r2SCAN+rVV10 gives the reaction As-As + H2O → As-OH + H-As of one molecule with one As-As bond in vitreous As2Se3 (at one 2.52 Å bond picked for a low transition state, with the attacked As bonded to 2 Se and 1 As, and the leaving As to 2 Se and 1 As at angles of 86° and 96° to the bond, before the molecule comes) (remark: a learned potential made the glass) a Bader charge on the attacked As atom of 0.39 e and a net Bader charge on the departing As of 0.36 e.